{"compound": "tetragonal TiNb3C2N2", "space_group": "I4/mmm, tetragonal", "system": "Hf_Nb (next to 2 C and 4 N), 1 in 12", "method": "r2SCAN+SOC", "density of states within about 0.4 eV of the Fermi level [states/eV per atom]": 0.391}
{"compound": "monoclinic Zr2Co3Si5", "space_group": "C2/c, monoclinic", "method": "DFT (PBEsol)", "density of states within about 0.4 eV of the Fermi level [states/eV per atom]": 0.360, "spin polarisation near the Fermi level [%]": -1.92, "largest spin moment on one atom [μB]": 0.276}
{"compound": "monoclinic Hf2ZrSnSe8", "space_group": "P2/m, monoclinic", "system": "S_Se (site 2 of 4), 1 in 16", "method": "r2SCAN+D3(BJ)", "density of states within about 0.4 eV of the Fermi level [states/eV per atom]": 0.146}
{"compound": "rhombohedral Ag4Mn3Te8", "space_group": "R-3m, rhombohedral", "system": "Bi_Mn, 1 in 6", "method": "r2SCAN meta-GGA", "density of states within about 0.4 eV of the Fermi level [states/eV per atom]": 0.469, "spin polarisation near the Fermi level [%]": 45.35, "net spin moment of the cell [μB]": 18.15, "largest spin moment on one atom [μB]": 4.174}